formula	system	theory	remark	transition level above valence band of amorphous InGaZnO4 (+1/0) [eV]
C_O with added H near the a-SiO2/a-InGaZnO4 interface	z = 2.5 Å into amorphous InGaZnO4, with z = 0 at interface 2	HISS	one site in one model; one charge is only metastable; the glass itself may hold the carrier; includes a wider rearrangement of the stack; its depth differs with its charge; the same calculation in HSE06 missed its lab check	3.91
extra F atom at an interstitial site near the amorphous Al2O3/amorphous InGaZnO4 interface	6.3 Å into amorphous InGaZnO4 from interface 2, bonded to 2 In at charge +1 and to 2 In + 1 Zn at charge -1	HISS	one site in one model; a metastable level in HSE06; involves a charge at which the stack's own anions bond to each other; the same calculation in HSE06 missed its lab check	2.58